According to DFT-r2SCAN, orthorhombic YCo2Ge4 [No. 62] has an electric field gradient V_zz at Y of 3.46 ×10²¹ V/m² and an EFG asymmetry parameter η at the Y site of 0.50.

At the DFT-r2SCAN level, monoclinic AuRhSe4 [No. 12] shows a density of states at the Fermi energy including spin-orbit interaction of 0.11 per eV per atom.

According to DFT-r2SCAN, Sc3Ta3Ru10B4 [Amm2] has a Sc 3d PDOS per atom integrated over occupied states of 1.8, a DOS-weighted average of E − E_F over occupied Sc 3d states of -2.03 eV, a Ta 5d PDOS per atom integrated over occupied states of 3.7, a DOS-weighted average of E − E_F over occupied Ta 5d states of -2.90 eV, a Ru 4d PDOS per atom integrated over occupied states of 7.3 and a DOS-weighted average of E − E_F over occupied Ru 4d states of -2.59 eV.

According to DFT-r2SCAN, orthorhombic Hf2MoO4(PO4)2 [No. 60] has a mean Bader atomic volume of hafnium of 10.0 Å3, a mean Bader atomic volume of molybdenum of 11.6 Å3, a mean Bader atomic volume of phosphorus of 2.7 Å3 and a mean Bader atomic volume of oxygen of 17.7 Å3.

According to DFT-HSE06, Sm3Ga5O12 [Ia-3d] (remark: 4f levels left out) has a theoretical E_g (direct) of 5.11 eV.

At the r²SCAN+rVV10 level, tetragonal DyOI [No. 129] shows a basal-plane hole effective mass of 0.50 m0 and a hole eff. mass (c direction) of 2.6 m0.

According to DFT-r2SCAN, triclinic Sr7Ca2Al3O12F3 [No. 1] has an electron band mass of 0.44 m0.

According to DFT-r2SCAN, MnCuZn4 [P4/mmm] has a ρλ along the worst axis of 11.5 ×10⁻¹⁶ Ω m² and a transport spin polarisation of 37 %.

According to DFT-r2SCAN, monoclinic Ba6O5Se [No. 12] has an electron band mass of 0.54 m0.

At the GW (G0W0@r²SCAN) level, monoclinic GeAsSe [No. 12] shows a theoretical E_g (direct) of 1.39 eV, a Z factor at the valence band edge of 0.77, a quasiparticle renormalization factor Z at the CBM of 0.79, a theoretical band gap with SOC of 1.26 eV and a theoretical minimum direct band gap with spin-orbit coupling of 1.39 eV.

At the DFT-r2SCAN level, trigonal Rb2Sc4O7 [No. 162] shows a mean Bader atomic volume of rubidium of 22.2 Å3, a mean Bader atomic volume of scandium of 9.1 Å3 and a mean Bader atomic volume of oxygen of 15.6 Å3.

According to DFT-r2SCAN, monoclinic Hf2Nb4C3S3 [No. 15] has a density of states at the Fermi energy including spin-orbit interaction of 0.29 per eV per atom and a cohesive energy E_c including the spin-orbit interaction of 6.90 eV atom⁻¹.

According to r²SCAN+rVV10, monoclinic C7H7NO2 [No. 4] has an electron effective mass along the b axis of 2.0 m0, a conduction-band effective mass normal to the (001) plane of 2.5 m0 and an effective mass of electrons along the crystallographic a axis of 13 m0.

At the r²SCAN+rVV10 level, AgBiSnS3 [P21/m] shows an electric field gradient V_zz at Ag of -5.27 ×10²¹ V/m², an EFG asymmetry parameter η at the Ag site of 0.67, an electric field gradient V_zz at Bi of 11.3 ×10²¹ V/m², an EFG asymmetry parameter η at the Bi site of 0.37, an absolute value of the nuclear quadrupole coupling constant of bismuth of 115 MHz and a highest ν_NQR(Bi) of 19.0 MHz.

According to DFT-r2SCAN, monoclinic Pt3AuZn6 [No. 11] has a d_NN(Pt–Zn) of 2.61 Å, a first-neighbor distance r(Zn–Zn) of 2.64 Å and a d_NN(Au–Zn) of 2.65 Å.

According to DFT-r2SCAN, tetragonal CoPdSb [No. 129] has an ε′(633 nm) of -4.0 and an optical dielectric constant (imaginary part, 633 nm) of 22.